DFT results

* Ru₅Ni (P6̄m2), cell parameters taken from Ru₅Pt: r2SCAN meta-GGA ⟨d_NN⟩ 2.658 angstrom, Ni-site bond length averaged over the 12 nearest neighbours 2.686 angstrom
* ZrRuNiMg (F4̄3m), cell parameters taken from ZrRuNiIn: r2SCAN meta-GGA ⟨d_NN⟩ 2.763 angstrom, Mg-site bond length averaged over the 8 nearest neighbours 2.763 angstrom
* FeNi7 (Fm-3m), on the lattice of FePd7: r2SCAN meta-GGA ⟨d_NN⟩ 2.749 angstrom, Ni-site bond length averaged over the 12 nearest neighbours 2.749 angstrom
* GeSn3S7Se (P3m1), on the lattice of HfSn3S7Se: r2SCAN+rVV10 ⟨d_NN⟩ 2.564 angstrom, Ge-site bond length averaged over the 6 nearest neighbours 2.495 angstrom
* NbWSi (Fmmm), cell parameters taken from HfWSi: r2SCAN meta-GGA ⟨d_NN⟩ 2.604 angstrom, Nb-site bond length averaged over the 15 nearest neighbours 3.018 angstrom
* InAlPSb (R3m), +2.4% uniaxial strain along [1-100], other dimensions held: r2SCAN meta-GGA ⟨d_NN⟩ 2.553 angstrom, shortest Sb–X distance (X in the first shell) 2.651 angstrom, longest Sb–neighbour distance in the first coordination sphere 2.832 angstrom
* Fe₃N₂ (I4/mmm), +1.5% [100] uniaxial strain, lateral dimensions fixed: r2SCAN meta-GGA (remark: not the ground state; doubtful: the cells may be in different spin or electronic states, so their differences needn't come from the stated change) ⟨d_NN⟩ 1.937 angstrom, shortest Fe–X distance (X in the first shell) 1.847 angstrom, longest Fe–neighbour distance in the first coordination sphere 2.082 angstrom
* Cu4SiGeS6 (Cm), on the lattice of Cu4SiGeSe6: r2SCAN meta-GGA ⟨d_NN⟩ 2.254 angstrom, S-site bond length averaged over the 4 nearest neighbours 2.412 angstrom
* NiP₂O₆ (C2/m): DFT (PBEsol) ⟨d_NN⟩ 1.587 angstrom, unit-cell parameter a 9.534 angstrom, b-axis length 2.720 angstrom, P-site bond length averaged over the 4 nearest neighbours 1.578 angstrom
* RaCd₂Sb₂ (P3̄m1), cell parameters taken from RaCd₂As₂: r2SCAN meta-GGA ⟨d_NN⟩ 2.901 angstrom, Sb-site bond length averaged over the 4 nearest neighbours 2.805 angstrom
* B-type Sc2O3 (C2/m), +1.5% uniaxial strain along [001], other dimensions held: r2SCAN meta-GGA ⟨d_NN⟩ 2.077 angstrom, shortest O–X distance (X in the first shell) 2.045 angstrom, longest O–neighbour distance in the first coordination sphere 2.555 angstrom
* B-Ta₂O₅, -1.5% biaxial strain in (001), no Poisson relaxation: r2SCAN meta-GGA ⟨d_NN⟩ 1.884 angstrom, shortest O–X distance (X in the first shell) 1.835 angstrom, longest O–neighbour distance in the first coordination sphere 2.156 angstrom
* CaYB₄ (P6/mmm), cell parameters taken from CaScB₄: r2SCAN meta-GGA ⟨d_NN⟩ 2.106 angstrom, Y-site bond length averaged over the 12 nearest neighbours 2.608 angstrom
* Sc₂HfAu (P4/mmm), cell parameters taken from Sc₂HfCu: DFT (PBEsol) ⟨d_NN⟩ 2.915 angstrom, Au-site bond length averaged over the 12 nearest neighbours 2.953 angstrom
* Sr₄InGa₅Si₂ (Imm2), cell parameters taken from Ba₄InGa₅Si₂: r2SCAN meta-GGA ⟨d_NN⟩ 2.824 angstrom, Sr-site bond length averaged over the 12 nearest neighbours 3.625 angstrom
* AlGe₂Sb (I4̄2d), +1.6% biaxial strain in (001), no Poisson relaxation: HSE06 hybrid DFT ⟨d_NN⟩ 2.571 angstrom, shortest Ge–X distance (X in the first shell) 2.531 angstrom, longest Ge–neighbour distance in the first coordination sphere 2.690 angstrom